Bi2PS [R-3m]; AM05; average Fermi velocity 8.401 10⁵ m/s
Au1 Ni2 Zn1 [I4/mmm], -2.25% isotropic strain within the (001) plane; r²SCAN; average Fermi velocity 3.342 10⁵ m/s; elastic strain energy 4.128 meV per atom; avg. in-plane stress (+ = tension) -2.548 GPa
TaRh [P4/nmm]; r2SCAN+rVV10 (remark: doubtful); average Fermi velocity 3.922 10⁵ m/s
Au2 Nb1 [P6/mmm], +1% isotropic strain within the (0001) plane; rMS-RPBEl (remark: doubtful); average Fermi velocity 5.986 10⁵ m/s
L12 PtCu3, +2% isotropic strain within the (110) plane; r²SCAN (remark: doubtful); average Fermi velocity 5.738 10⁵ m/s
L10 AuCu, [110] axis strained uniaxially by -0.8%; rev-vdW-DF2 (remark: doubtful); average Fermi velocity 9.307 10⁵ m/s
niobium subcarbide (Nb2C) [P-3m1]; PBEsol (remark: doubtful); average Fermi velocity 2.847 10⁵ m/s
Co1 Ge1 Sr2 [R3m], [0001] axis strained uniaxially by -2%; r2SCAN+rVV10 (remark: doubtful); average Fermi velocity 2.912 10⁵ m/s
iridium(IV) sulfide (IrS2) [R-3m]; MN12-L; average Fermi velocity 2.917 10⁵ m/s
alpha-ditantalum carbide, shear strain of +1.12% between the [1-100] and [0001] directions; r²SCAN (remark: doubtful); average Fermi velocity 4.575 10⁵ m/s
elemental silicon (Si) [I4/mmm]; PBEsol (remark: doubtful); average Fermi velocity 17.36 10⁵ m/s
BaAu2 [P6/mmm]; PBEsol+SOC (remark: doubtful); average Fermi velocity 6.790 10⁵ m/s
AgSnBi [I4mm]; BEEF-vdW (remark: doubtful); average Fermi velocity 8.123 10⁵ m/s
Ag1 Cu1 In2 [P-6m2]; HSE06 (remark: doubtful); average Fermi velocity 11.71 10⁵ m/s
L12 TiRh3, +3.6% isotropic strain within the (110) plane; r²SCAN; average Fermi velocity 3.865 10⁵ m/s; elastic strain energy 51.57 meV per atom; avg. in-plane stress (+ = tension) 15.85 GPa
Cu1 In2 Sb1 [Amm2]; PBEsol; average Fermi velocity 7.040 10⁵ m/s